Simulation summary

With r2SCAN, we obtain for Al₃NiPt₂Ti₂Hf [Amm2] a mean bond length at the Ti site for 11-fold coordination of 2.838 Å.